DFT results

| Formula | System | Method | Remark | ¹¹⁵In quadrupole coupling C_Q (eQV_zz/h) [MHz] | Electric field gradient asymmetry parameter |
|---|---|---|---|---|---|
| amorphous InGaZnO4 | In atom (with a share of the trapped electrons; neighbours O at 2.19, 2.20, 2.23, 2.24 and 2.28 Å; nearest metal Ga at 2.95 Å; 1.85 Å from the defect) at an O vacancy (charge 0; the missing O was bonded to 3 In and 1 Ga; nearest metals Ga at 1.4 Å, In at 1.9 Å, In at 2.2 Å, In at 2.6 Å and Ga at 3.4 Å) | DFT-r2SCAN | such values missed their lab check, which had only other elements; a learned potential made the glass; the sign means little, as η is near 1 | 72 | 0.85 |